Computed values

1. CoAl in Pm-3m, cleavage on the (111) plane, cut between atomic planes 0.81 Å apart, with Al outermost on one side and Co on the other: RPBE on rescaled r2SCAN geometries (remark: not checked against measurements) relaxed work of separation W_sep in the 1×1 surface cell (both surfaces combined) 4.96 J m⁻²
2. Rh in #225, (111) cleavage with Cu replacing Rh atoms at the fracture plane, 4.0 Cu per nm² or 1 per 4 primitive cells of the plane, neutral cell, cut between atomic planes 2.19 Å apart: r2SCAN+rVV10 on r2SCAN geometries (remark: not checked against measurements; r2SCAN probably overstates the clean faces' magnetism) relaxed cleavage energy (sum over both faces) 5.11 J m⁻²
3. Ru in #194, (0001) cleavage with Ta replacing Ru atoms at the fracture plane, 7.9 Ta per nm² or 1 per 2 primitive cells of the plane, neutral cell, cut between atomic planes 2.13 Å apart: RPBE on rescaled r2SCAN geometries (remark: not checked against measurements) relaxed cleavage energy (sum over both faces) 4.80 J m⁻²
4. B1 P1 in #216, (111) cleavage, cut between atomic planes 1.96 Å apart, with B outermost on one side and P on the other: r2SCAN+rVV10 on r2SCAN geometries (remark: not checked against measurements; may depend on the slab's thickness) relaxed work of separation W_sep in the 1×1 surface cell (both surfaces combined) 5.42 J m⁻², ideal work of separation W_sep to create two unrelaxed surfaces 6.09 J m⁻²
5. Y in #194, (11-20) cleavage, cut between atomic planes 1.84 Å apart: PBEsol on rescaled r2SCAN geometries (remark: not checked against measurements) relaxed work of separation W_sep in the 1×1 surface cell (both surfaces combined) 2.23 J m⁻², ideal work of separation W_sep to create two unrelaxed surfaces 2.30 J m⁻², maximum traction under rigid separation (estimated at the r2SCAN peak-traction opening) 9.64 GPa
6. O1 Sr1 in #225, (210) cleavage, with a stepped cut in a cell of 5.16 × 11.54 Å: r²SCAN (remark: not checked against measurements; may depend on the slab's thickness) relaxed cleavage energy (sum over both faces, most stable structure found in r2SCAN) 1.767 J m⁻²
7. Cu3 Pd1 in #221, (100) cleavage, L12 structure, cut between atomic planes 1.84 Å apart, with Cu outermost on one side and Cu and Pd on the other: RPBE on rescaled r2SCAN geometries (remark: not checked against measurements) relaxed work of separation W_sep in the 1×1 surface cell (both surfaces combined) 2.53 J m⁻², ideal work of separation W_sep to create two unrelaxed surfaces 2.57 J m⁻², maximum traction under rigid separation (estimated at the r2SCAN peak-traction opening) 18.6 GPa
8. Hf1 N1 in #225, (111) cleavage, with a stepped cut in a cell of 3.20 × 5.54 Å: r2SCAN+rVV10 on r2SCAN geometries (remark: not checked against measurements; r2SCAN probably overstates the clean faces' magnetism) relaxed cleavage energy (sum over both faces, most stable structure found in r2SCAN) 5.74 J m⁻²
9. NiSi in Pnma, cleavage on the (100) plane, MnP-type structure, axes b < a < c, cut between atomic planes 0.73 Å apart, with Si outermost on both sides: r²SCAN (remark: not checked against measurements; may depend on the slab's thickness) relaxed work of separation W_sep in the 1×1 surface cell (both surfaces combined) 4.70 J m⁻²
10. In1 P1 in #216, (100) cleavage, cut between atomic planes 1.48 Å apart, with P outermost on one side and In on the other: r²SCAN (remark: not checked against measurements; the clean faces are a reconstruction, which may need heat to form; may depend on the slab's thickness) relaxed work of separation W_sep in the 1×1 surface cell (both surfaces combined) 3.03 J m⁻²
11. N1 Ta1 in #187, (10-11) cleavage, WC-type structure, cut between atomic planes 1.59 Å apart, with Ta outermost on one side and N on the other: PBEsol on rescaled r2SCAN geometries (remark: not checked against measurements) relaxed work of separation W_sep in the 1×1 surface cell (both surfaces combined) 6.71 J m⁻², ideal work of separation W_sep to create two unrelaxed surfaces 7.05 J m⁻², maximum traction under rigid separation (estimated at the r2SCAN peak-traction opening) 61.9 GPa
12. Bi2 O2 Se1 in #139, (101) cleavage, anti-ThCr2Si2-type structure, cut between atomic planes 1.10 Å apart, with Bi outermost on both sides: PBEsol on rescaled r2SCAN geometries (remark: not checked against measurements) relaxed work of separation W_sep in the 1×1 surface cell (both surfaces combined) 1.063 J m⁻², ideal work of separation W_sep to create two unrelaxed surfaces 1.69 J m⁻², maximum traction under rigid separation (estimated at the r2SCAN peak-traction opening) 10.8 GPa
13. Hf1 O2 in #14, (101) cleavage, baddeleyite structure, axes a < b < c, β = 100°, cut between atomic planes 1.10 Å apart, with O outermost on both sides: r2SCAN+rVV10 on r2SCAN geometries (remark: not checked against measurements) relaxed work of separation W_sep in the 1×1 surface cell (both surfaces combined) 4.23 J m⁻², ideal work of separation W_sep to create two unrelaxed surfaces 5.99 J m⁻², maximum traction under rigid separation (estimated at the r2SCAN peak-traction opening) 39.9 GPa
14. BN in F-43m, cleavage on the (100) plane, with a stepped cut in a cell of 5.11 × 5.11 Å: PBEsol on rescaled r2SCAN geometries (remark: not checked against measurements; may depend on the slab's thickness) relaxed cleavage energy (sum over both faces, most stable structure found in r2SCAN) 10.06 J m⁻²
15. Si1 Ti1 in #62, (001) cleavage, FeB-type structure, axes b < c < a, cut between atomic planes 1.28 Å apart, with Ti outermost on both sides: r2SCAN+rVV10 on r2SCAN geometries (remark: not checked against measurements) relaxed work of separation W_sep in the 1×1 surface cell (both surfaces combined) 4.48 J m⁻², ideal work of separation W_sep to create two unrelaxed surfaces 4.87 J m⁻², maximum traction under rigid separation (estimated at the r2SCAN peak-traction opening) 34.0 GPa
16. Mo in #229, (100) cleavage with Li replacing Mo atoms at the fracture plane, 2.52 Li per nm² or 1 per 4 primitive cells of the plane, neutral cell, cut between atomic planes 1.58 Å apart: PBEsol on rescaled r2SCAN geometries (remark: not checked against measurements; may be of another magnetic state) relaxed cleavage energy (sum over both faces) 6.04 J m⁻²
17. Ir in #225, (111) cleavage with Ta replacing Ir atoms at the fracture plane, 3.91 Ta per nm² or 1 per 4 primitive cells of the plane, neutral cell, cut between atomic planes 2.22 Å apart: r2SCAN+rVV10 on r2SCAN geometries (remark: not checked against measurements) relaxed cleavage energy (sum over both faces) 6.10 J m⁻²
18. C1 Zr1 in #225, (210) cleavage, cut between atomic planes 1.05 Å apart, with Zr and C outermost on both sides: r²SCAN (remark: not checked against measurements) relaxed work of separation W_sep in the 1×1 surface cell (both surfaces combined) 5.10 J m⁻², ideal work of separation W_sep to create two unrelaxed surfaces 6.10 J m⁻², critical cleavage stress σc for rigid separation 37.2 GPa, opening displacement at peak traction 0.6 Å, unrelaxed work of separation per bond broken 1.58 eV
19. N1 Zr1 in #225, (210) cleavage, with a stepped cut in a cell of 4.59 × 10.25 Å: RPBE on rescaled r2SCAN geometries (remark: not checked against measurements) relaxed cleavage energy (sum over both faces, most stable structure found in r2SCAN) 3.33 J m⁻²
20. TiAl3 in I4/mmm, cleavage on the (100) plane, D022 structure, cut between atomic planes 1.91 Å apart, with Ti and Al outermost on both sides: r2SCAN+rVV10 on r2SCAN geometries (remark: not checked against measurements; r2SCAN probably overstates the clean faces' magnetism) relaxed work of separation W_sep in the 1×1 surface cell (both surfaces combined) 4.29 J m⁻², ideal work of separation W_sep to create two unrelaxed surfaces 4.31 J m⁻², maximum traction under rigid separation (estimated at the r2SCAN peak-traction opening) 26.3 GPa
21. F2 Sr1 in #225, (111) cleavage, fluorite-type structure, cut between atomic planes 1.67 Å apart, with F outermost on both sides: PBEsol on rescaled r2SCAN geometries (remark: not checked against measurements) relaxed work of separation W_sep in the 1×1 surface cell (both surfaces combined) 0.766 J m⁻², ideal work of separation W_sep to create two unrelaxed surfaces 0.772 J m⁻², maximum traction under rigid separation (estimated at the r2SCAN peak-traction opening) 7.07 GPa